| Compound | Symmetry | System | Functional | Remark | Highest zone-center phonon frequency [cm⁻¹] |
|---|---|---|---|---|---|
| Ba6InGaO10 | I-42m, #121 | -1.5% biaxial strain in the (001) plane | CHGNet 0.3.0 (machine-learned potential) | without LO-TO splitting | 569 |